Simulation summary

Compound & Case & Theory & Remark & Core-level N 1s binding energy (from the vacuum level of the adsorbate-free surface, calibrated to one measured line) [eV] \\
\hline
pristine GaAs (110) facet & N atom (bonded to 2 C and Hf, and to Ga of the surface; one of 2 alike) of intact adsorbed Hf(NMe2)4, adsorption density 0.74 nm⁻² & r2SCAN ΔSCF on r2SCAN+rVV10 geometries & its lab check passed, but had no case like this & 403.73 \\